uncovered (100) face of copper, surface Cu atom (bonded to 12 Cu; 1.7 Å below the surface's top heavy atom; one of 16 alike) by r2SCAN+rVV10 → shortest Cu–Cu bond 2.49 Å, upper end of the Cu–Cu bond-length range 2.53 Å